Computed values

amorphous HfO2 with 6.7 OH per nm², reaction C2H5S* + H* → EtSH at a full inhibitor layer of ethanethiol (bound by EtSH + OH* → C2H5S* + H2O; 3.3 per nm²), 1.19 nm² cell; transition-state theory on rev-vdW-DF2//r²SCAN+rVV10 (remark: r2SCAN+rVV10 missed its lab check on layers' densities and losses; one patch of a glass that a learned potential made; the reference surface relaxed to a lower form); k$_{B}$ T² d ln k$_{fwd}$/dT at 250 °C 0.63 eV; log10[k₊ (s⁻¹)] for the forward reaction at 250 °C 6.5; log10 of the backward rate constant (s⁻¹) at 250 °C 12.5; E$_{A}$ (Arrhenius) for volatile product desorption at 250 °C 1.28 eV; decadic logarithm of the rate constant for release of the gaseous product from the surface in s⁻¹ at 250 °C 5.0
non-crystalline In–Ga–Zn oxide with [In]:[Ga]:[Zn] = 4:1:1, In atom (bonded to 5 O; to 6 O without the defect; 2.56 Å from the defect) at an O vacancy holding one H (charge +1; as H on metal; the missing O was bonded to 2 In, 1 Ga and 1 Zn; nearest metals Ga at 2.0 Å, Zn at 2.2 Å, In at 2.4 Å, In at 2.6 Å and In at 2.8 Å); r2SCAN (remark: not checked against measurements; a learned potential made the glass; without the cell's charged background, about 0.2 eV higher per unit of positive charge; with the core hole its sign may differ); ΔE$_{B}$(In 1s, initial state) with respect to the pristine-film In average 0.17 eV; initial-state indium 1s core-electron binding energy minus that of the same atom without the defect 0.31 eV